Simulation summary

Q: What does PBE0-D3(BJ) give for gaseous AsPh3?
A: The dipole moment is 1.23 D, the HOMO eigenvalue is -6.45 eV, the theoretical HOMO-LUMO energy gap is 5.80 eV, the zero-point correction is 717.8 kJ mol⁻¹, the S° at T = 298 K is 531 J/(mol K) and the harmonic vibrational frequency of the most intense IR band is 720 1/cm.

Q: What does PBE0-D3(BJ) give for gaseous InCl2(dmae) (dmae: 2-dimethylaminoethoxo)?
A: The dipole moment is 6.44 D, the HOMO eigenvalue is -7.52 eV, the theoretical HOMO-LUMO energy gap is 6.16 eV, the zero-point correction is 387.3 kJ mol⁻¹, the S° at T = 298 K is 462 J/(mol K) and the harmonic vibrational frequency of the most intense IR band is 3033 1/cm.

Task: estimate the scalar-relativistic r2SCAN result for a two-atom system of uncharged Li and Pb in free space (lowest state found, positive when the dipole vector (− to +) points toward Pb).
Answer: dipole moment at a separation of 0.125 Å -0.09 D, dipole moment at a separation of 0.15 Å -0.10 D, dipole moment at a separation of 0.2 Å -0.19 D, dipole moment at a separation of 0.25 Å -0.36 D, dipole moment at a separation of 0.3 Å -0.52 D and dipole moment at a separation of 0.35 Å -0.56 D

Q: What does ωB97M-V without VV10//ωB97X-D3(BJ) give for gaseous Co(MeCp) (name: (methylcyclopentadienyl)cobalt)?
A: The dipole moment is 2.68 D.

Q: What does PBE0-D3(BJ) give for gaseous LaCl2I?
A: The dipole moment is 1.17 D, the HOMO eigenvalue is -7.70 eV, the theoretical HOMO-LUMO energy gap is 5.02 eV, the zero-point correction is 5.6 kJ mol⁻¹, the S° at T = 298 K is 380 J/(mol K) and the harmonic vibrational frequency of the most intense IR band is 329 1/cm.

Task: estimate the ωB97M-V without VV10//ωB97X-D3(BJ) result for gaseous IrMe(CO) (name: carbonyl(methyl)iridium).
Answer: dipole moment 2.78 D

Q: What does PBE0-D3(BJ) give for gaseous SnMe3(GeH3)?
A: The dipole moment is 1.14 D, the HOMO eigenvalue is -7.24 eV, the theoretical HOMO-LUMO energy gap is 6.78 eV, the zero-point correction is 343.6 kJ mol⁻¹, the S° at T = 298 K is 442 J/(mol K) and the harmonic vibrational frequency of the most intense IR band is 765 1/cm.

Task: estimate the ωB97M-V without VV10//ωB97X-D3(BJ) result for gaseous Si(CF3) (name: (trifluoromethyl)silicon).
Answer: dipole moment 2.13 D

Task: estimate the ωB97M-V without VV10//ωB97X-D3(BJ) result for gaseous MnCp(OH) (name: (cyclopentadienyl)(hydroxo)manganese).
Answer: dipole moment 1.64 D

Q: What does PBE0-D3(BJ) give for gaseous Al(GeH3)Cl2?
A: The dipole moment is 1.46 D, the HOMO eigenvalue is -8.28 eV, the theoretical HOMO-LUMO energy gap is 6.49 eV, the zero-point correction is 69.4 kJ mol⁻¹, the S° at T = 298 K is 382 J/(mol K) and the harmonic vibrational frequency of the most intense IR band is 780 1/cm.

Q: What does ωB97X-D3(BJ) give for gaseous SiBr3OCH3?
A: The dipole moment is 1.90 D.

Task: estimate the scalar-relativistic r2SCAN result for a two-atom system of uncharged C and Cr in free space (lowest state found, positive when the dipole vector (− to +) points toward Cr).
Answer: dipole moment at a separation of 0.35 Å 1.38 D, dipole moment at a separation of 0.4 Å 0.77 D, dipole moment at a separation of 0.45 Å 0.48 D, dipole moment at a separation of 0.5 Å -3.20 D, dipole moment at a separation of 0.6 Å -3.58 D and dipole moment at a separation of 0.7 Å -2.11 D

Q: What does PBE0-D3(BJ) give for gaseous AlH2(tBu)?
A: The dipole moment is 0.65 D, the HOMO eigenvalue is -6.94 eV, the theoretical HOMO-LUMO energy gap is 5.57 eV, the zero-point correction is 349.1 kJ mol⁻¹, the S° at T = 298 K is 361 J/(mol K) and the harmonic vibrational frequency of the most intense IR band is 1893 1/cm.

Task: estimate the scalar-relativistic r2SCAN result for an isolated pair of neutral Sr and Hg atoms (lowest electronic state found, positive if the Hg end is positive).
Answer: dipole moment at a separation of 0.35 Å -2.05 D, dipole moment at a separation of 0.4 Å -4.21 D, dipole moment at a separation of 0.45 Å -1.70 D, dipole moment at a separation of 0.5 Å 0.15 D, dipole moment at a separation of 0.6 Å -2.96 D and dipole moment at a separation of 0.7 Å -6.87 D

Q: What does ωB97X-D3(BJ) give for gaseous MoO2(HCOO)I?
A: The dipole moment is 3.43 D.

Task: estimate the ωB97X-D3(BJ) result for gaseous SiH3NHNH2.
Answer: dipole moment 2.33 D